optB88-vdW gives SnSiS4 (I-4) (remark: doubtful: it relaxed to a cell whose proportions differ from the given one's by over 8%) a m_e* of 0.71 m0.
DFT-r2SCAN predicts that RhAl3S6 (R-3) has a m_e* of 0.70 m0.
r²SCAN+D3(BJ) gives Na3LiB2F10 (C2/m) a m_e* of 0.65 m0.
WC predicts that HfAuAl (F-43m) has a m_e* of 0.31 m0.
DFT (LDA) gives In2Al3P5 (I-4m2) (remark: doubtful) a m_e* of 0.33 m0.
DFT-r2SCAN predicts that Mg2AgInSe4 (I-42m) has a m_e* of 0.17 m0.
DFT-HSE06 gives Al5P2As2Sb (R3m) a m_e* of 0.32 m0.
DFT-r2SCAN gives Na2LaBiTe4 (P2/m) a m_e* of 0.26 m0.
DFT-PBEsol gives K3AgO2 (Ibam) a m_e* of 0.75 m0.
DFT-PBEsol gives KScS2 (P-3m1) a m_e* of 0.77 m0.
r²SCAN+D4 gives NaZn2AlSe3S (Cm) a m_e* of 0.19 m0.
DFT-HSE06 gives RbMg4Bi3 (P4/mmm) (remark: doubtful) a m_e* of 0.36 m0.
DFT-r2SCAN gives AgHg2GaS4 (I-42m) a m_e* of 0.08 m0.
r²SCAN+D3(BJ)-ATM predicts that Fr2AgBiBr6 (Fm-3m) has a m_e* of 0.29 m0.
MS1 gives Na2HfWO6 (R-3) (remark: doubtful) a m_e* of 0.54 m0.
DFT (LDA) predicts that CuScTe2 (I-42d) has a m_e* of 1.21 m0.